Simulation summary

Task: estimate the PET-OMAD-S (machine-learned potential) result for InGaAsBi in I2$_1$2$_1$2$_1$, #24 (remark: metallic, and in good metals electrons carry most of the heat; the lattice part leaves out scattering by electrons, so may be too high).
Answer: lowest optical phonon frequency at Γ (imaginary shown as negative) 35.54 cm⁻¹, average κ$_L$ at room temperature 3.323 W/mK and mean phonon thermal conductivity κ$_{ph}$ at room temperature, excluding phonon-isotope scattering 3.326 W/mK

Q: What does GFN1-xTB (tight binding) give for ordered Ge$_{0.2}$Si$_{0.8}$C in I$\bar{4}$, #82?
A: The lowest optical phonon frequency at Γ (imaginary shown as negative) is 237.7 cm⁻¹.

Q: What does HSE give for Mg$_2$CdHgTe$_4$ in Pm, #6?
A: The lowest optical phonon frequency at Γ (imaginary shown as negative) is 23.27 cm⁻¹.

Task: estimate the SevenNet-l3i5 (machine-learned potential) result for LaPdAg$_2$ in R3m, #160.
Answer: lowest optical phonon frequency at Γ (imaginary shown as negative) 38.54 cm⁻¹

Q: What does r²SCAN give for ordered Sn$_{0.3}$Ge$_{0.3}$Si$_{0.4}$ in R3m, #160?
A: The lowest optical phonon frequency at Γ (imaginary shown as negative) is 38.55 cm⁻¹.

Q: What does r²SCAN give for PtNi in R$\bar{3}$m, #166 (+0.5% (11$\bar{2}$0) biaxial strain)?
A: The lowest optical phonon frequency at Γ (imaginary shown as negative) is 127.0 cm⁻¹.

Task: estimate the r²SCAN result for CaAl$_2$B$_2$O$_7$ in R32, #155 (under 2 GPa).
Answer: lowest optical phonon frequency at Γ (imaginary shown as negative) -31.84 cm⁻¹, average high-frequency dielectric constant 2.405, polarization-averaged long-wavelength refractive index 1.551 and Δn (n$_e$ − n$_o$) -0.069

Task: estimate the GGA-PBEsol result for HfZrMoRh in P4mm, #99 (under 6 GPa).
Answer: lowest optical phonon frequency at Γ (imaginary shown as negative) 100.6 cm⁻¹